1. TaN in P-62m, Br_i migration, equilibrium configuration Br replacing N (host N ejected), highest transition state on the [001] path, 5 Ta and 6 N nearest neighbours, N sublattice displaced off ideal sites: r2SCAN shortest Br-Ta distance 2.32 Å, shortest Br-N distance 2.72 Å, distance of Br from the nearest ideal N site (a vacated one) 0.19 Å